Calculated properties

Q: What does PBEsol give for the point defect Oᵢ⁰ in Ca₂MnSnSe₄ (#10) (cell size N_atoms = 32)?
A: The net spin moment of the cell is 18 μB and the largest spin moment on one atom is 4.315 μB.

Task: estimate the HSE06 result for the point defect Al_Zn (4-fold site) in LaZn₃N₃ (#194) (1 of 18 replaced) (remark: doubtful: the moment doesn't fit the electron count, so bands are partly filled on this k-mesh).
Answer: calculated widest gap near the Fermi level 1.300 eV, calculated gap between filled and empty levels 0.000 eV, net spin moment of the cell 0.500 μB and largest spin moment on one atom 0.064 μB

Task: estimate the PBEsol result for Ru₃Co₂RhAl₆ (#65) (remark: doubtful: it relaxed to a cell whose proportions differ from the given one's by over 8%).
Answer: density of states within about 0.4 eV of the Fermi level 0.566 states/eV per atom, shear modulus (Hill average) 117.9 GPa, Young's modulus (Hill average) 297.2 GPa, highest zone-centre vibration of the computed cell 388.8 cm⁻¹, energy of mixing from RuCoAl2 and RuRhAl2 in the P4/mmm structure 7.798 meV/atom and Poisson's ratio (Hill average) 0.261

Task: estimate the LDA result for Mo2SeTe3 (Pm).
Answer: density of states within about 0.2 eV of the Fermi level 0.314 states/eV per atom

Q: What does HSE06 give for MgPbSnS₃ (#156)?
A: The calculated smallest direct gap is 0.867 eV.

Task: estimate the optPBE-vdW result for the point defect Se_Ag⁰ in Ag₄SnSe₅ (#87) (cell size N_atoms = 40).
Answer: density of states within about 0.4 eV of the Fermi level 0.434 states/eV per atom

Task: estimate the HSE06 result for the point defect Al_Mo⁰ in MoIr₅Al₄ (#123) (40-atom supercell, referenced to the pure elements) (remark: doubtful: it includes the strain energy of another functional's geometry).
Answer: formation energy -0.2 eV

Q: What does PBEsol give for the (1 1 0) face of Ti₂Ni₃Si₄ (#64) (9.4 Å thick layer)?
A: The density of states within about 0.2 eV of the Fermi level is 0.463 states/eV per atom.

Task: estimate the HSE06 result for the (0 1 0) face of TiVO₄ (#44) (7.5 Å thick layer).
Answer: ionization energy 5.8 eV

Q: What does HSE06 give for the (111) surface of L12 YPd3 (Pm-3m) (11.7 Å film) (remark: doubtful: it includes the strain energy of another functional's geometry)?
A: The surface energy is 1.4 J/m2.

Task: estimate the PBEsol result for the point defect Ga_Si (3-fold site) in Yb₃Si₅ (#157) (1 of 15 replaced).
Answer: substitution energy 0.4 eV

Q: What does PBEsol give for TiTa₂Mo₆ (#162)?
A: The calculated band gap is 0.0 eV.

Task: estimate the r2SCAN+SOC result for the (1 1 0) face of SrSn₄ (#63) (4.6 Å thick layer).
Answer: density of states within about 0.2 eV of the Fermi level 0.339 states/eV per atom

Task: estimate the HSE12 result for a film with its surfaces parallel to the (112̄0) planes of BaMgAu₂ (thickness t ≈ 14 Å (ordered-cell indices), Pd substitution at the outermost Au sites).
Answer: calculated band gap 0.0 eV

Task: estimate the r2SCAN+SOC result for the (1 0 0) face of VGa₃ (#139) (3.7 Å thick layer).
Answer: density of states within about 0.2 eV of the Fermi level 0.674 states/eV per atom, largest spin moment on one atom 2.402 μB and largest orbital moment on one atom, in size 0.046 μB

Q: What does r2SCAN give for the (10-10) surface of PtNi2Al3 (P-3m1) (3.6 Å film)?
A: The calculated band gap is 0.0 eV.